Calculated properties

According to TASK, a freestanding sheet of HfZr3S8 in #166 (1 layer) has an electron affinity χ of 4.9 eV.

According to DFT-PBEsol, MnCo4 in I4/m (remark: doubtful) has a net spin moment of 0.5 Bohr magnetons per atom.

At the r2SCAN+SOC level, the (11-20) face of Ti2SnN in #194 (6.3 Å film) (remark: doubtful: it includes the strain energy of another functional's geometry) shows a surface energy per unit area of 1.6 J m-2.

According to rVV10, a freestanding sheet of Cu2TiTe3 in #11 (1 layer) has a cleaving energy of 0.4 J m-2.

At the HSE06+D3(BJ) level, Br_{Se} in V2Se in #129 (1 in 8) (remark: doubtful: it includes the strain energy of another functional's geometry) shows an energy of substitution of 1.2 eV.

At the HISS level, the (100) surface of ScIn3GaN5 in Imm2 (3.4 Å film) (remark: doubtful: the cells may differ in a second way, such as a distortion that only some of them made, so their differences needn't come from the stated change) shows a VBM depth below vacuum of 5.7 eV.

According to HISS, the (110) face of Zr8Sn in #139 (20.4 Å film) has a N(E) within ~0.2 eV of E_F of 1.108 states/eV per atom.

According to MACE-MPA-0 (machine-learned potential), Mg6Bi2N in #225 has a lowest q = 0 optical phonon frequency ν_opt (minus sign if imaginary) of 55.75 cm⁻¹.

At the DFT-r2SCAN level, Mg6GaSn in #123 shows a unit-cell edge length a of 4.398 Å and a lattice parameter c of 8.732 Å.

According to DFT-PBEsol, a slab model of the (010) surface of Sc3Ta2NbC6 (about 14 Å thick ({11-20} on the underlying hexagonal axes), with Hf for the outermost Sc) has an electron work function of 4.0 eV.

At the PET-OMAD-S (machine-learned potential) level, the (001) surface of Au4Cu2Zn3 in C2/m (5.9 Å film) shows a surface energy per unit area of 1.0 J m-2.

At the DFT (LDA) level, a freestanding sheet of In6Ga2TeSe7 in #8 (2 layers) (remark: doubtful) shows a VBM depth below vacuum of 5.6 eV.

According to vdW-DF-C09, TaNiTe2 in #53 (remark: doubtful: it includes the strain energy of another functional's geometry) has a ΔH_f of -0.3 eV/atom.

According to DFT-PBEsol, Hf3Ti2C2N3 in #44 has a bulk elastic modulus of 269 GPa.

According to DFT-PBEsol, Sr_{Lu} in LiLuNiSn in #216 (1 in 8) has a calculated max. energy gap near E_F of 0.392 eV and a calculated energy gap between occupied and unoccupied states of 0.000 eV.

According to AM05, the (110) face of FeRh5Ga4 in #123 (6.3 Å film) has an electron work function of 4.6 eV.

According to DFT-r2SCAN, the (010) face of Ni2Zr3Ge4 in #12 (6.0 Å film) has an electron work function of 4.3 eV.

At the DFT-r2SCAN level, YAgSTe in #4 shows a directional harmonic mean hole mass ⟨1/m_h*⟩⁻¹ of 0.481 m₀, a Hill shear modulus of 26.24 GPa, a Hill-averaged Young's modulus of 68.13 GPa, a polycrystalline Poisson's ratio ν (Hill average) of 0.298, an isotropic aggregate V_P of 3.985 km/s and a S-wave velocity of the polycrystalline material of 2.136 km/s.

At the GAM level, Pd8ON15 in #1 (middle pair) (remark: doubtful: it includes the strain energy of another functional's geometry) shows an E_int of the pair (< 0 for attraction) of -0.197 eV.

At the PET-OMAD-S (machine-learned potential) level, neutral V_{Si} (site 1 of 2) in hR6-CaSi2 (24-atom cell, Si-rich) shows a formation energy E_f of 0.4 eV.

According to TASK, a freestanding sheet of Sc2Se3 in #166 (2 layers) has a calculated energy band gap of 2.3 eV. Experimentally, bulk Sc2Se3 (Fddd) has a band gap of 2.13 eV.

According to DFT-HSE06, the (110) face of Pd3CuGa2 in #123 (4.4 Å film) (remark: doubtful: it includes the strain energy of another functional's geometry) has a surface energy per unit area of 1.0 J m-2.

According to HISS, FeCo7 in P-6m2 has a N(E) within ~0.2 eV of E_F of 0.307 states/eV per atom, a spin polarization around the Fermi energy of -37.76 % and a largest local magnetic moment (spin contribution) of 2.997 μB.

According to DFT-PBEsol, Hf2Si in #140 has a calculated energy band gap of 0.0 eV.

At the DFT-PBEsol level, Bi2SnO5 in #36 shows a ΔH_f of -1.4 eV/atom.

At the DFT-HSE06 level, Na2Nb2Se3Te in #8 shows a calculated energy band gap of 0.9 eV.

At the r2SCAN+SOC level, Hf_{Ta} in Ta2NbGa2 in #127 (1 in 12) shows a N(E) within ~0.4 eV of E_F of 0.382 states/eV per atom.

At the r2SCAN+D3(BJ)-ATM level, the (100) face of K3OBr in #127 (7.3 Å film) shows a VBM depth below vacuum of 2.0 eV.

According to HISS, Ti_{Sn} in A15 Nb3Sn (1 in 8) has a N(E) within ~0.4 eV of E_F of 0.832 states/eV per atom.

At the DFT-HSE06 level, the (001) surface of Zr2O in P42/mnm (6.5 Å film) (remark: doubtful: it includes the strain energy of another functional's geometry) shows a surface energy per unit area of 1.8 J m-2.

At the PET-OMat-S (machine-learned potential) level, Y3Ni2Zn in #123 (remark: without LO-TO splitting) shows a top zone-centre optical mode of 174 cm⁻¹.

According to DFT-r2SCAN, neutral Co_{Se} in CoPSe in #198 (48-atom cell) has a mean outward NN displacement Δr around the defect of -0.028 Å and a maximum host-atom displacement Δr_max of 0.316 Å.